Calculations on an H atom (neighbours Ga at 1.68 Å (which has 3 O), In at 1.92 Å (4 O); nearest O at 2.67 and 2.71 Å) at an O vacancy holding one H (charge 0; as H on metal; the missing O was bonded to 3 In and 1 Ga; nearest metals In at 1.9 Å, Zn at 2.1 Å, In at 2.3 Å, Ga at 3.0 Å and Ga at 3.5 Å) in a-InGaZnO4 at a low density of 5.53 g/cm³ with LAK on r²SCAN geometries (remark: a learned potential made the glass; this form is never the stable one in HSE06) yield a s-projected atomic spin population (PAW sphere) of 0.002 electrons.